First-principles data

DFT (r2SCAN) predicts that Y5AgS4 (space group C2/m) has an optical absorption per unit volume of a small spherical particle in water between 400 and 700 nm of 40 μm²/μm³ and an optical absorption per unit volume of a small spherical particle in water between 700 and 1350 nm of 6.8 μm²/μm³.
DFT (r2SCAN) predicts that Sc2S3 (space group R-3c) has a Sc–S nearest-neighbor distance of 2.55 Å.
DFT (r2SCAN) predicts that Na5CmO4 (space group Immm) has a Cm-site μ_spin magnitude (incl. SO coupling) of 6.22 μB.
DFT (r2SCAN) predicts that BaCuP2O7 (space group P-1) has a B_0 of 65 GPa.
r2SCAN+rVV10 predicts that Cs3Rb2NaBr6 (space group C2/m) has a magnitude of the Na quadrupole coupling constant of 0.324 MHz and a frequency of the uppermost Na NQR line of 0.170 MHz.
DFT (r2SCAN) predicts that Nb2VIn (space group P4/mmm) has a ħω_p (intraband, unscreened) of 3.79 eV, a minimum unscreened ħω_p over polarizations of 2.54 eV, a lowest volume plasmon energy E_p of 17.48 eV, a solar-weighted absorptance of an optically thick sample of 42 %, a visible transmittance T_vis at a film thickness of 10 nm of 15 % and a spectral extent of optical hyperbolicity of 0.00 eV.
DFT (r2SCAN) gives SrAg6Ga4 (space group P-6m2) a product of resistivity and electron mean free path along the least favourable axis of 16.2 ×10⁻¹⁶ Ω m².
DFT (r2SCAN) predicts that Pt9CuAl2 (space group P4/mmm) has a ħω_p (intraband, unscreened) of 5.17 eV, a minimum unscreened ħω_p over polarizations of 4.57 eV, a lowest volume plasmon energy E_p of 20.76 eV, a solar-weighted absorptance of an optically thick sample of 34 %, a visible transmittance T_vis at a film thickness of 10 nm of 14 % and a spectral extent of optical hyperbolicity of 0.00 eV.